Computed values

tetragonal Cu₃Pd₂Rh (No. 123); DFT (PBEsol); V/N: 13 Å^3/atom
monoclinic Co₃Ru₃TaTi (No. 6); r2SCAN+rVV10 (remark: doubtful: it includes the strain energy of another functional's geometry); energy relative to the composition-weighted average of TaTiCo₆ and TaTiRu₆ in their Pmm2 forms: 72.83 meV atom⁻¹
(101̄0)-oriented rhombohedral SnY₄Zn₃ surface (No. 166), 5.8 Å thin film; hybrid DFT (HSE06); DOS within ~0.2 eV of EF: 0.705 states/eV per atom
Ni5Cu (P4/mmm); rMS-RPBEl; total magnetic moment per atom: 0.5 Bohr magnetons per atom
hexagonal CN₂VW₂ (No. 187), Mo_W, site fraction 1/8; AM05 (remark: doubtful: it includes the strain energy of another functional's geometry); substitution energy: -0.2 eV
1T-titanium ditelluride; vdW-DF-cx; DOS within ~0.4 eV of EF: 0.531 states/eV per atom
monoclinic ordered Cs₀.₇₅Na₀.₂₅Pb (No. 11), Sn_Pb (5-fold site), site fraction 1/16; DFT (r2SCAN); substitution energy: 0.0 eV
monoclinic ordered Zr₀.₇₅Ti₀.₂₅N (No. 12), O_N (next to 2 Ti and 4 Zr), 25% O-doped; HSE12s; DOS within ~0.4 eV of EF: 0.321 states/eV per atom
tetragonal Cr₈Sn (No. 139); PET-OMat-S (machine-learned potential); bulk modulus B0: 132 GPa
β-germanium nitride; DFT-LDA; calculated largest Eg near the Fermi energy: 2.224 eV; calculated HOMO-LUMO energy gap ΔEHL: 2.224 eV
Pt7Cu5 (Pmm2), Co substituting for Pt (site 5 of 5), 14.3% Co; MS-PBEl; DOS within ~0.4 eV of EF: 0.637 states/eV per atom; spin polarization near the Fermi level: -10.49 %; net spin magnetisation per cell: 2.463 μ_B; largest single-site spin moment (m_max): 2.097 μ_B
monoclinic ordered InSbSe₀.₅S₀.₅ (No. 6); HSE06+D3; average distance from S to its 3 nearest neighbors: 2.528 Å
(110)-oriented tetragonal CrN₅Ti₂Zr₂ surface (No. 107), 4.4 Å thin film; DFT (PBEsol) (remark: not the ground state); E_vac − EF: 2.7 eV
tetragonal Au₅InMn (No. 123), V_In⁰, 28-site supercell; DFT (PBEsol); DOS within ~0.4 eV of EF: 0.442 states/eV per atom; net spin magnetisation per cell: 17.62 μ_B; largest single-site spin moment (m_max): 4.142 μ_B
(001)-oriented monoclinic Pb₅Se₇Sn₂ surface (No. 12), 9.5 Å thin film; HISS; conduction band minimum below the vacuum level: 3.9 eV
orthorhombic HfSiTi (No. 62), Tiᵢ⁰, relative to the pure elements, supercell of 24 atoms; DFT (PBEsol); E_f: 4.3 eV